First-principles data

formula; symmetry; system; method; result
BaIrPtO6; P312; -0.5% isotropic strain within the (0001) plane; PBEsol; computed band gap 0.0 eV
DyFe3B2; P6/mmm; +6.75% shear deformation between [11-20] and [0001]; r2SCAN; "density of states within about 0.2 eV of the Fermi level 0.863 states/eV per atom; spin polarisation near the Fermi level -70.70 %; largest spin moment on one atom 4.629 μB"